As₂GaIn, gallium recoil atom, near-[100] kick (about 3° off) in CuAu-ordered zinc blende, 144-atom cell, T = 0 K, struck atom bonded to 4 As, 51° from the nearest bond, line passing 1.9 Å from the As atom 4.5 Å ahead by r2SCAN molecular dynamics -> maximum PKA displacement at a recoil energy of 6.91 eV 2.96 Å, maximum PKA displacement at a recoil energy of 8.29 eV 3.27 Å, maximum PKA displacement at a recoil energy of 9.95 eV 3.59 Å, maximum PKA displacement at a recoil energy of 11.9 eV 3.90 Å, maximum PKA displacement at a recoil energy of 14.3 eV 4.23 Å, maximum PKA displacement at a recoil energy of 15.7 eV 4.42 Å
Si2N2O, recoiling Si atom, sinoite structure, axes c < b < a, bonded to 3 N and 1 O, 200-atom cell at 0 K, kicked about 3° off the line of one of its bonds, away from that neighbour, 68° from pointing at a bonded neighbour, 81° from the c axis, on a line that passes 1.6 Å from the N atom 0.7 Å ahead by r2SCAN molecular dynamics -> maximum PKA displacement at a recoil energy of 24.8 eV 3.91 Å, maximum PKA displacement at a recoil energy of 29.7 eV 4.43 Å, maximum PKA displacement at a recoil energy of 35.7 eV 4.87 Å, maximum PKA displacement at a recoil energy of 39.1 eV 5.16 Å, maximum PKA displacement at a recoil energy of 42.8 eV 6.16 Å
silicon nitride, silicon recoil atom, β-Si₃N₄ structure, 4-fold coordinated by N, 182-atom supercell at 0 K, PKA direction [-0.54 0.06 0.49 -1], 34° from the nearest bond direction, impact parameter 0.3 Å with the Si atom 3.0 Å ahead by r2SCAN molecular dynamics -> maximum PKA displacement at a recoil energy of 88.7 eV 3.78 Å, maximum PKA displacement at a recoil energy of 97.2 eV 4.12 Å, maximum PKA displacement at a recoil energy of 106 eV 4.45 Å
antimony telluride, antimony recoil atom, tetradymite structure, primary knock-on atom coordinated by 6 Te, 140-atom simulation cell at 0 K with the r2SCAN+rVV10 lattice, recoil roughly antiparallel to one bond (about 3° off), 3° from the nearest bond direction, 127° from [0001], straight-line path passing 0.2 Å from the Te atom 3.2 Å ahead by r2SCAN molecular dynamics -> maximum PKA displacement at a recoil energy of 6.91 eV 1.21 Å, maximum PKA displacement at a recoil energy of 9.95 eV 1.32 Å, maximum PKA displacement at a recoil energy of 11.9 eV 1.38 Å, maximum PKA displacement at a recoil energy of 14.3 eV 1.44 Å, maximum PKA displacement at a recoil energy of 17.2 eV 1.50 Å, maximum PKA displacement at a recoil energy of 20.6 eV 1.56 Å
gallium phosphide [F4̄3m, cubic], phosphorus recoil atom, struck atom coordinated to 4 Ga, 144 atoms per cell, 0 K, momentum transfer along [0.75 0.4 1], 54° off the direction to a bonded atom, P lying 3.6 Å downrange at a lateral offset of 1.3 Å by r2SCAN molecular dynamics -> maximum PKA displacement at a recoil energy of 6.91 eV 2.00 Å, maximum PKA displacement at a recoil energy of 8.29 eV 2.23 Å, maximum PKA displacement at a recoil energy of 9.95 eV 2.55 Å, maximum PKA displacement at a recoil energy of 11.9 eV 3.60 Å, maximum PKA displacement at a recoil energy of 13.1 eV 4.07 Å, maximum PKA displacement at a recoil energy of 14.3 eV 4.54 Å
AlN [P63mc], recoiling Al atom, wurtzite structure, bonded to 4 N, 192-atom cell at 0 K, kicked along [-0.52 1 -0.48 0.13], 41° from pointing at a bonded neighbour, on a line that passes 0.4 Å from the Al atom 3.1 Å ahead by r2SCAN molecular dynamics -> maximum PKA displacement at a recoil energy of 11.9 eV 1.72 Å, maximum PKA displacement at a recoil energy of 14.3 eV 1.91 Å, maximum PKA displacement at a recoil energy of 17.2 eV 2.08 Å, maximum PKA displacement at a recoil energy of 20.6 eV 2.23 Å, maximum PKA displacement at a recoil energy of 24.8 eV 2.36 Å, maximum PKA displacement at a recoil energy of 29.7 eV 2.50 Å